Calculated properties

## bilayer of BiTeCl (Te-Bi-Cl from the bottom) sliding from AbC AcB to AbC BaC stacking, sites labeled bottom to top, uppercase for anions and lowercase for cations
r2SCAN+rVV10 results
remark: not checked against measurements
barrier height for sliding out of AbC AcB stacking: 16.49 meV per unit cell
interlayer shear strength τ_s out of AbC BaC stacking: 327 MPa

## antiparallel bilayer of CdI2-type ZnBr2 on PtSe2 sliding from AbC AcB to AbC BaC stacking, stacking sequence read from the bottom up, capital letters denote anions, lattice-matched by strain
r2SCAN+rVV10 results
remark: not checked against measurements
barrier height for sliding out of AbC BaC stacking: 14.93 meV per unit cell
area-normalized sliding barrier from AbC BaC stacking: 1.259 meV/Å^2
barrier height for sliding out of AbC AcB stacking: 10.72 meV per unit cell